Experiment gives TiO2 (anatase, I41/amd) a hole mass of 0.8 m_e. When baddeleyite-type TiO2 is calculated with PBEsol (remark: doubtful), the hole effective mass (harmonic mean over directions) is 2.500 m0. We ran PBE on ZnCdMgO3 in P3m1, trigonal (-1.5% uniaxial deformation along [1-100]) and found that its hole effective mass (harmonic mean over directions) is 1.121 m0, its strain energy E_s is 1.272 meV/atom and its axial stress under uniaxial loading (tensile positive) is -2.535 GPa. We ran rev-vdW-DF2 on GeSc4Te7 in P-3m1, trigonal and found that its hole effective mass (harmonic mean over directions) is 0.387 m0. When SnGeC6 in P-42m is calculated with PBEsol, the hole effective mass (harmonic mean over directions) is 0.413 m0, the polycrystalline shear modulus in the Voigt-Reuss-Hill approximation is 176.2 GPa, the Young's modulus E in the Hill approximation is 420.2 GPa, the second-order elastic constant C11 is 378.2 GPa and the second-order elastic constant C12 is 143.2 GPa. When ordered Sc0.75In0.25N in Cmmm, orthorhombic (-2% uniaxial deformation along [001]) is calculated with revPBE, the hole effective mass (harmonic mean over directions) is 0.375 m0. We ran LDA on ZnSnO3 in R3c (+3% biaxial strain in the (0001) plane, other dimensions held) and found that its hole effective mass (harmonic mean over directions) is 3.183 m0. We ran PBE on ordered Sr0.5Ca0.5SnO3 in I-42m, tetragonal (remark: doubtful) and found that its hole effective mass (harmonic mean over directions) is 1.655 m0. We ran PBEsol on ordered Mg0.25Zn0.75O in P3m1, trigonal (-3.6% biaxial (0001) strain at constant perpendicular cell length) (remark: doubtful: the differences between the cells may be largely numerical noise or rounding) and found that its hole effective mass (harmonic mean over directions) is 0.762 m0. We ran PBEsol on wurtzite SnC in P6_3mc, hexagonal (biaxially strained by -0.75% in the (0001) plane) and found that its hole effective mass (harmonic mean over directions) is 0.248 m0, its strain energy E_s is 1.884 meV/atom and its average in-plane stress (σ_xx + σ_yy)/2 (tensile > 0) is -2.551 GPa. When K2NiAs2 in Cmcm (+2.4% biaxial strain in the (100) plane) is calculated with LDA (remark: doubtful: the gap is so narrow that the bands may be inverted), the hole effective mass (harmonic mean over directions) is 1.931 m0. When ordered Cd0.8Zn0.2S0.6Se0.4 in R3m, rhombohedral (+2.4% biaxial (0001) strain at constant perpendicular cell length) is calculated with r2SCAN, the hole effective mass (harmonic mean over directions) is 0.351 m0, the strain energy E_s is 10.34 meV/atom and the average in-plane stress (σ_xx + σ_yy)/2 (tensile > 0) is 2.815 GPa. We ran PBE on a sheet of GaTe (remark: doubtful) and found that its hole effective mass (harmonic mean over directions) is 2.191 m0. When Al3P2As in P3m1 is calculated with r2SCAN+D3(BJ), the hole effective mass (harmonic mean over directions) is 0.337 m0, the polycrystalline shear modulus in the Voigt-Reuss-Hill approximation is 49.49 GPa, the Young's modulus E in the Hill approximation is 125.0 GPa, the second-order elastic constant C11 is 163.6 GPa and the second-order elastic constant C12 is 55.09 GPa. We ran PBEsol on SnZrSr2O6 in P4/m, tetragonal (biaxially strained by +1% in the (001) plane) and found that its hole effective mass (harmonic mean over directions) is 1.161 m0, its strain energy E_s is 2.311 meV/atom and its average in-plane stress (σ_xx + σ_yy)/2 (tensile > 0) is 2.858 GPa. When ordered Mg0.5Zn0.5O in P4/mmm, tetragonal (+2% [100] uniaxial strain, lateral dimensions fixed) is calculated with LDA (remark: doubtful), the hole effective mass (harmonic mean over directions) is 0.735 m0. We ran r2SCAN on GaIn6P7 in R3m (-1.6% biaxial strain in the (0001) plane) and found that its hole effective mass (harmonic mean over directions) is 0.199 m0. We ran PBE on Cs2PdI2F4 in C2/m (-1% uniaxial strain along [010]) (remark: doubtful) and found that its hole effective mass (harmonic mean over directions) is 0.233 m0. When a sheet of GeS is calculated with rev-vdW-DF2, the hole effective mass (harmonic mean over directions) is 0.328 m0. We ran LDA on SnZrBa2O6 in P4/mmm, tetragonal (+3% uniaxial deformation along [001]) (remark: doubtful) and found that its hole effective mass (harmonic mean over directions) is 1.367 m0. When Zr2Ba3S7 in I4/mmm, tetragonal is calculated with r2SCAN+D3(BJ)-ATM, the hole effective mass (harmonic mean over directions) is 0.816 m0. When Rb2MoO4 in C2/m is calculated with PBEsol, the hole effective mass (harmonic mean over directions) is 3.622 m0. We ran PBEsol on Zr2HfGeO8 in P2/m, monoclinic (remark: doubtful) and found that its hole effective mass (harmonic mean over directions) is 0.911 m0. We ran PBE on AlGa2BAs4 in Pm, monoclinic (-1.5% uniaxial deformation along [100]) and found that its hole effective mass (harmonic mean over directions) is 0.130 m0, its strain energy E_s is 1.485 meV/atom and its axial stress under uniaxial loading (tensile positive) is -1.450 GPa. When HfGe4SiN8 in C2/m, monoclinic (-0.75% uniaxial deformation along [001]) is calculated with PBEsol, the hole effective mass (harmonic mean over directions) is 0.453 m0, the strain energy E_s is 0.830 meV/atom and the axial stress under uniaxial loading (tensile positive) is -2.989 GPa. We ran optB88-vdW on Sn5S7Se3 in P3m1 and found that its hole effective mass (harmonic mean over directions) is 0.581 m0. We ran PBEsol on SnCSi2O8 in C2 (-0.75% biaxial strain in the (001) plane) (remark: doubtful) and found that its hole effective mass (harmonic mean over directions) is 3.375 m0. We ran r2SCAN on ordered CuIn0.5Ga0.5O2 in P2/m, monoclinic (-3% uniaxial deformation along [100]) (remark: doubtful) and found that its hole effective mass (harmonic mean over directions) is 1.086 m0. When AlInScN3 in Imm2, orthorhombic (+1.6% uniaxial deformation along [001]) is calculated with PBEsol, the hole effective mass (harmonic mean over directions) is 0.516 m0, the strain energy E_s is 2.733 meV/atom and the axial stress under uniaxial loading (tensile positive) is 5.348 GPa. When Mg4ZrN4 in P-43m (+1.5% biaxial strain in the (001) plane) is calculated with TPSS, the hole effective mass (harmonic mean over directions) is 1.221 m0. When SbI3 in P6_3, hexagonal (-2.4% uniaxial deformation along [11-20]) is calculated with r2SCAN+D3(BJ), the hole effective mass (harmonic mean over directions) is 3.280 m0, the strain energy E_s is 1.259 meV/atom and the axial stress under uniaxial loading (tensile positive) is -0.389 GPa. We ran PBE on SnTi2Sr3O9 in P4/mmm, tetragonal (-2.4% uniaxial deformation along [100]) (remark: doubtful) and found that its hole effective mass (harmonic mean over directions) is 1.181 m0. When ordered Ga0.75Al0.25P in Pmm2, orthorhombic is calculated with PBE+D3(BJ), the hole effective mass (harmonic mean over directions) is 0.245 m0.